Calculations on a neutral Ca vacancy defect (Vac$_{Ca}$) (12-fold site) in Ca$_{2}$La$_{2}$Ru in P4/mmm (30-atom supercell, elemental reference states) with WC (remark: doubtful: it includes the strain energy of another functional's geometry) yield a defect formation energy of 1.4 eV.
Calculations on neutral antisite Rh on the Bi sublattice (Rh$_{Bi}$) in La$_{5}$Rh$_{2}$Bi in Fmmm (32-atom supercell, elemental reference states) with BEEF-vdW (remark: doubtful: it includes the strain energy of another functional's geometry) yield a defect formation energy of 0.8 eV.
Calculations on a neutral Te vacancy defect (Vac$_{Te}$) (next to 4 Zn) in MgZn$_{3}$SeTe$_{3}$ in Pmm2 (32-atom supercell, elemental reference states) with DFT (PBEsol) yield a defect formation energy of 3.2 eV.
Calculations on a neutral Mn vacancy defect (Vac$_{Mn}$) (site 1 of 3) in Mn$_{5}$FeCo$_{6}$ in Cmmm (36-atom supercell, elemental reference states) with r2SCAN meta-GGA yield a defect formation energy of 2.9 eV.
With PET-MAD-S 1.6 (machine-learned potential), we obtain for neutral antisite Al on the La sublattice (Al$_{La}$) in La$_{3}$RhAl$_{3}$Ge$_{2}$ in P31m (27-atom supercell, elemental reference states) a defect formation energy of 2.0 eV.
Calculations on neutral antisite Pd on the Ti sublattice (Pd$_{Ti}$) in Ti$_{2}$PdSi$_{2}$ in P4/mbm (30-atom supercell, elemental reference states) with MS-B86bl (remark: doubtful: it includes the strain energy of another functional's geometry) yield a defect formation energy of 1.0 eV.
With DFT (PBEsol), we obtain for a neutral O vacancy defect (Vac$_{O}$) (site 4 of 14) in α-Y$_{2}$Si$_{2}$O$_{7}$ (44-atom supercell, elemental reference states) a defect formation energy of 5.8 eV.
With r2SCAN meta-GGA, we obtain for a neutral Ti-on-W antisite in K2TiWN4 in I-4 (40-atom cell, from the pure elements) a defect formation energy of 2.0 eV.
Calculations on neutral interstitial Te (Te$_{i}$) in ScTe in P4/nmm (32-atom simulation cell, Sc-rich chemical potentials) with PET-MAD-S 1.6 (machine-learned potential) yield a defect formation energy of 4.0 eV.
With rVV10, we obtain for a neutral I vacancy in ZrVI6 in P-31m (24-atom cell, from the pure elements) (remark: not the ground state) a defect formation energy of 2.6 eV.
Calculations on a neutral Ir-on-Mg antisite in MgYIr4 in F-43m (24-atom cell, from the pure elements) with r2SCAN+SOC yield a defect formation energy of 2.7 eV.
Calculations on a neutral Cu vacancy defect (Vac$_{Cu}$) (4-fold site) in La$_{2}$AgCu$_{3}$As$_{4}$ in P$\bar{4}$m2 (30-atom supercell, elemental reference states) with HSE06 hybrid DFT (remark: doubtful: it includes the strain energy of another functional's geometry) yield a defect formation energy of 0.1 eV.
Calculations on neutral antisite Pb on the Te sublattice (Pb$_{Te}$) (next to 3 Pb and 3 Sn) in Pb$_{2}$CdSnTe$_{4}$ in R3m (32-atom supercell, elemental reference states) with r2SCAN meta-GGA yield a defect formation energy of 1.8 eV.
Calculations on a neutral O vacancy (next to 1 Al and 1 Zr) in Sr3ZrAl2O9 in P-3m1 (45-atom cell, from the pure elements) with HSE06 hybrid DFT (remark: doubtful: it includes the strain energy of another functional's geometry) yield a defect formation energy of -1.6 eV.
With r2SCAN meta-GGA, we obtain for a neutral Cd vacancy defect (Vac$_{Cd}$) (site 2 of 2) in Mg$_{2}$Cd$_{2}$ZnTe$_{5}$ in Cm (40-atom supercell, elemental reference states) a defect formation energy of 3.0 eV.
With SevenNet-0 (machine-learned potential), we obtain for a neutral N vacancy (next to 1 Si) in Mg2SnSiN4 in P2221 (32-atom cell, from the pure elements) a defect formation energy of 2.6 eV.
Calculations on a neutral Y_i center in YMn2Ga2C in P4/mmm (24-atom cell, from the pure elements) with DFT (PBEsol) yield a defect formation energy of 7.0 eV.
Calculations on a neutral Sb vacancy defect (Vac$_{Sb}$) (8-fold site) in RbMg$_{4}$Sb$_{3}$ in P4/mmm (32-atom supercell, elemental reference states) with DFT (PBEsol) yield a defect formation energy of 3.0 eV.
With HSE06 hybrid DFT, we obtain for a neutral Ag vacancy in Rb2AgAsS4 in P-1 (32-atom cell, from the pure elements) (remark: doubtful: it includes the strain energy of another functional's geometry) a defect formation energy of 1.8 eV.
With r2SCAN meta-GGA, we obtain for a neutral Cu vacancy (next to 8 Cu and 4 Pd) in Pd4Cu5 in Immm (27-atom cell, Cu-rich) a defect formation energy of 1.3 eV.
With PET-MAD-S 1.6 (machine-learned potential), we obtain for a neutral N vacancy defect (Vac$_{N}$) (site 3 of 3) in ordered W$_{0.875}$Mo$_{0.125}$N in P2 (32-atom supercell, elemental reference states) a defect formation energy of 0.8 eV.
Calculations on a neutral Y vacancy in Y2Sc4Ge3O2 in I4/mmm (33-atom cell, from the pure elements) with DFT-LDA (remark: doubtful: it includes the strain energy of another functional's geometry) yield a defect formation energy of 3.8 eV.
Calculations on a neutral N vacancy defect (Vac$_{N}$) (next to 2 Al and 2 B) in AlBN$_{2}$ in P$\bar{4}$m2 (32-atom supercell, elemental reference states) with DFT (PBEsol) yield a defect formation energy of 4.9 eV.
Calculations on a neutral S vacancy defect (Vac$_{S}$) (site 6 of 8) in ZrNb$_{2}$MoS$_{8}$ in P3m1 (36-atom supercell, elemental reference states) with HSE06 hybrid DFT (remark: doubtful: it includes the strain energy of another functional's geometry) yield a defect formation energy of 2.8 eV.
Calculations on neutral H at an interstitial site (H$_{i}$) in VCo$_{8}$ in I4/mmm (27-atom simulation cell, V-rich chemical potentials) with DFT-LDA (remark: doubtful: it includes the strain energy of another functional's geometry) yield a defect formation energy of -0.6 eV.
Calculations on neutral Ar at an interstitial site (Ar$_{i}$) in Sc$_{3}$NiAl$_{5}$ in P31m (27-atom supercell, elemental reference states) with OFR2 (remark: doubtful: it includes the strain energy of another functional's geometry) yield a defect formation energy of 6.3 eV.
Calculations on neutral H at an interstitial site (H$_{i}$) in V$_{3}$C$_{2}$ in R$\bar{3}$c (40-atom simulation cell, V-rich chemical potentials) with MACE-MPA-0 (machine-learned potential) yield a defect formation energy of -0.3 eV.
With BEEF-vdW, we obtain for a neutral Pd vacancy (site 4 of 5) in ScPd14Ag in P4/mmm (32-atom cell, from the pure elements) (remark: doubtful: it includes the strain energy of another functional's geometry) a defect formation energy of 0.9 eV.
Calculations on neutral antisite Pd on the Sb sublattice (Pd$_{Sb}$) (8-fold site) in CePdSb$_{2}$ in P4/nmm (32-atom supercell, elemental reference states) with HSE06 hybrid DFT (remark: doubtful: it includes the strain energy of another functional's geometry) yield a defect formation energy of 0.0 eV.
With r2SCAN+SOC, we obtain for neutral C at an interstitial site (C$_{i}$) in ZrPd$_{2}$ in I4/mmm (27-atom simulation cell, Zr-rich chemical potentials) (remark: doubtful: it includes the strain energy of another functional's geometry) a defect formation energy of 1.1 eV.
With MACE-MPA-0 (machine-learned potential), we obtain for a neutral Ga vacancy defect (Vac$_{Ga}$) (site 1 of 3) in Y$_{4}$CoGa$_{3}$ in Pmm2 (32-atom supercell, elemental reference states) a defect formation energy of 2.1 eV.
With r2SCAN meta-GGA, we obtain for neutral C at an interstitial site (C$_{i}$) in ScCu$_{2}$Zn$_{10}$ in P$\bar{1}$ (26-atom supercell, elemental reference states) a defect formation energy of 1.9 eV.